Calculated properties

With PBEsol on r2SCAN geometries, we obtain for vacancy-assisted tantalum migration in AlOs [Pm-3m] (starting from Ta_Os + V_Os, lowest-energy pair with Ta moved to the Al site) (remark: the same calculation in r2SCAN missed its lab check; an upper bound) a Q at fixed vacancy concentration of 2.72 eV.
With r²SCAN, we obtain for vacancy-assisted antimony migration in NiSi [Pnma] (Si-site species + V_Si pair, cell setting with b < a < c) (remark: this method missed its lab check; an upper bound) a Q at fixed vacancy concentration of 0.97 eV.
Calculations on vacancy-assisted titanium migration in Nb4N3 [I4/mmm] (on the Nb sublattice, in a pair with one Nb vacancy) with r²SCAN (remark: this method missed its lab check) yield a Q at fixed vacancy concentration of 3.54 eV.
Calculations on vacancy-assisted chromium migration in TaSi2 [P6222] (on the Ta sublattice, in a pair with one Ta vacancy) with RPBE on r2SCAN geometries (remark: the same calculation in r2SCAN missed its lab check; an upper bound; a lower path may be missing) yield a Q at fixed vacancy concentration of 5.22 eV.
Calculations on vacancy-assisted silver migration in Al3Nb [I4/mmm] (on the Al sublattice, in a pair with one Al vacancy) with RPBE on r2SCAN geometries (remark: the same calculation in r2SCAN missed its lab check) yield a Q at fixed vacancy concentration of 1.50 eV.
Calculations on Bi migration by the vacancy mechanism in VN [P-6m2] (on V's site, paired with a vacancy of V) with RPBE on r2SCAN geometries (remark: the same calculation in r2SCAN missed its lab check; a structure wasn't relaxed in its final electronic state) yield a Q at fixed vacancy concentration of 1.81 eV.
Calculations on vacancy-assisted calcium migration in HfB2 [P6/mmm] (on the Hf sublattice, in a pair with one Hf vacancy) with RPBE on r2SCAN geometries (remark: the same calculation in r2SCAN missed its lab check; may not be converged with the cell's size) yield a Q at fixed vacancy concentration of 6.36 eV.
With RPBE on r2SCAN geometries, we obtain for vacancy-assisted tin migration in NiSi2 [Fm-3m] (on the Si sublattice, in a pair with one Si vacancy) (remark: the same calculation in r2SCAN missed its lab check; an upper bound) a Q at fixed vacancy concentration of 0.85 eV.
With PBEsol on r2SCAN geometries, we obtain for Ge migration by the vacancy mechanism in TaN [P-6m2] (on N's site, paired with a vacancy of N) (remark: the same calculation in r2SCAN missed its lab check; may not be converged with the cell's size) a Q at fixed vacancy concentration of 3.78 eV.
With RPBE on r2SCAN geometries, we obtain for Be migration by the vacancy mechanism in ZrN [Fm-3m] (on N's site, paired with a vacancy of N) (remark: the same calculation in r2SCAN missed its lab check) a Q at fixed vacancy concentration of 3.03 eV.
Calculations on vacancy-assisted lithium migration in NbSi2 [P6222] (on the Si sublattice, in a pair with one Si vacancy) with PBEsol on r2SCAN geometries (remark: the same calculation in r2SCAN missed its lab check) yield a Q at fixed vacancy concentration of 0.76 eV.
Calculations on vacancy-assisted potassium migration in AlSc [Pm-3m] (on the Al sublattice, in a pair with one Al vacancy) with PBEsol on r2SCAN geometries (remark: the same calculation in r2SCAN missed its lab check; the whole cell distorts, so it may depend on the cell's size) yield a Q at fixed vacancy concentration of 2.19 eV.
With r²SCAN, we obtain for vacancy-assisted germanium migration in WC [P-6m2] (on the W sublattice, in a pair with one W vacancy) (remark: this method missed its lab check) a Q at fixed vacancy concentration of 2.59 eV.
With r²SCAN, we obtain for vacancy-assisted cadmium migration in TiSi2 [Cmcm] (substituting for Si, with an Si vacancy partner, cell setting a < c < b) (remark: this method missed its lab check) a Q at fixed vacancy concentration of 0.86 eV.
With PBEsol on r2SCAN geometries, we obtain for vacancy-assisted rhodium migration in TiC [Fm-3m] (on the Ti sublattice, in a pair with one Ti vacancy) (remark: the same calculation in r2SCAN missed its lab check; an upper bound; a lower path may be missing) a Q at fixed vacancy concentration of 4.63 eV.
With r²SCAN, we obtain for vacancy-assisted osmium migration in AlMo3 [Pm-3n] (on the Mo sublattice, in a pair with one Mo vacancy) (remark: this method missed its lab check; an upper bound) a Q at fixed vacancy concentration of 3.16 eV.